Simulation summary

When neutral O in an interstitial position in tetragonal CaPt₃Si [No. 107] (25-atom cell) is calculated with AM05, the DOS within ~0.4 eV of EF is 0.270 states/eV per atom.
We ran MS-B86bl on the neutral Au vacancy (site 1 of 2) in tetragonal Au₃Ag₁₂In [No. 123] (32-atom cell) and found that its DOS within ~0.4 eV of EF is 0.286 states/eV per atom.
When tetragonal CeIrIn₅ [No. 123] is calculated with rMS-RPBEl, the DOS within ~0.4 eV of EF is 0.749 states/eV per atom, the spin polarization near EF is 44.48 % and the highest spin magnetic moment among all atomic sites is 0.772 μB.
We ran DFT-HSE06 on monoclinic Ti₈Al₂CN₃O₂ [No. 8] and found that its DOS within ~0.4 eV of EF is 0.307 states/eV per atom.
When Sn at the Ta position in L21 TaCo₂Al (1 in 8) is calculated with MS-PBEl, the DOS within ~0.4 eV of EF is 0.233 states/eV per atom, the spin polarization near EF is 95.74 %, the net spin magnetisation per cell is 15 μB and the highest spin magnetic moment among all atomic sites is 1.156 μB.
We ran DFT-r2SCAN on cubic HfRuCoAl [No. 216] and found that its DOS within ~0.4 eV of EF is 0.156 states/eV per atom.
We ran r²SCAN+D3(BJ) on a nanosheet of Hf₃TaSe₈ and found that its DOS within ~0.4 eV of EF is 0.298 states/eV per atom.
We ran DFT (LDA) on P at the O position (site 1 of 3) in monoclinic YIrO₅ [No. 15] (1 in 20) and found that its DOS within ~0.4 eV of EF is 0.655 states/eV per atom.